Simulation summary

At the HSE06 level, the (101) surface of GeMn2Se4 (I-42m, No. 121) (10.1 Å film) (remark: not the ground state) shows a largest spin moment on one atom of 4.513 μB. According to LDA, MoNNa5O4 (Cmcm, No. 63) has a theoretical widest gap near the Fermi level of 2.545 eV and a theoretical gap between filled and empty levels of 2.545 eV. According to N12, a manganese atom occupying a silver lattice site in AgCNO (P21/m, No. 11) (1 in 8) has a net spin moment of the cell of 4 μB and a largest spin moment on one atom of 3.765 μB. According to GGA-PBEsol, the (101) surface of stishovite (SiO2) (P42/mnm) (9.0 Å film) has an ionization potential of 7.03 eV. In the lab, SiO2 (amorphous) shows an ionisation energy of 9.4 eV.